DFT results

ordered La3CuSi0.5Ge0.5Se7 (P3, No. 143) (uniaxially strained by -3.6% along [1-100]) was studied in DFT (r2SCAN) (remark: without LO-TO splitting), where its highest optical phonon frequency at Γ equals 429 cm⁻¹.

Within DFT-PBEsol, ZnAlPS (R3m, No. 160) is found to have an elastic-constant Debye temperature T_D of 432.7 K.

AuGeAs2 (C2/m, No. 12) ((010) biaxial strain, ε = +0.75%) was studied in DFT (r2SCAN), where its near-Fermi-level density of states (DOS, window half-width ≈ 0.2 eV) equals 0.328 states/eV per atom, its mean Fermi speed equals 9.176 10⁵ m/s, its E_strain equals 0.944 meV atom⁻¹ and its average in-plane stress (σ_xx + σ_yy)/2 (tensile > 0) equals 1.024 GPa.

Ba3Ca3Se5S (Cm, No. 8) was studied in hybrid DFT (HSE06), where its calculated E_g equals 2.8 eV.

Within DFT (r2SCAN), Tl2ZnF4 (I4/mmm, No. 139) (same cell size and shape as K2ZnF4) is found to have a calculated E_g (direct) of 3.864 eV.

In the lab, unstrained Co2MnGa (L21, Fm-3m) shows a saturation moment per atom of 1.01 μB (spontaneous magnetisation at 4.2 or 5 K). Within DFT (LDA), Heusler Co2MnGa (Fm-3m) (-0.8% uniaxial strain along [110]) is found to have a magnetic moment of 1.0 Bohr magnetons per atom.

CdHgZn4S4Se2 (Cm, No. 8) was studied in SevenNet-l3i5 (machine-learned potential), where its enthalpy of formation equals -0.6 eV per atom.

Within PET-OMat-S (machine-learned potential), BaAu (R-3m) is found to have an enthalpy of formation of -0.6 eV per atom.